DFT results

1. aqueous half-reaction [WO(OH)(H2O)4]²⁺ + e⁻ ⇌ [W(OH)3(H2O)3]⁺: PBE0-D3(BJ)/SMD//B3LYP-D4 with 12 explicit outer waters (remark: the method's mean absolute error on like measurements is 0.19 V) E⁰ vs. standard hydrogen electrode -0.74 V
2. aqueous half-reaction [Sn(OH)2(H2O)4]²⁺ + 2 e⁻ ⇌ [Sn(OH)2(H2O)] + 3 H2O: ωB97M-V/SMD//B3LYP-D4 with no outer waters and a literature proton hydration energy (remark: this method missed its lab check; the method's mean absolute error on like measurements is 0.49 V) E⁰ vs. standard hydrogen electrode 0.56 V
3. [CoCl2(H2O)4]⁺(aq)/[CoCl2(H2O)4](aq) half-cell: ωB97M-V/C-PCM//B3LYP-D4 with no outer waters and a literature proton hydration energy (remark: the same calculation in ωB97M-V/SMD missed its lab check; a closed shell was kept, though an open one is lower) E⁰ vs. standard hydrogen electrode 2.55 V
4. aqueous half-reaction [Fe(C4H4O6)(H2O)4]⁺ + e⁻ ⇌ [Fe(C4H4O6)(H2O)3] + H2O, ligand, in any protonation state: L-tartrate: ωB97M-V/SMD//B3LYP-D4 with 12 explicit outer waters (remark: the method's mean absolute error on like measurements is 0.19 V) E⁰ vs. standard hydrogen electrode 0.92 V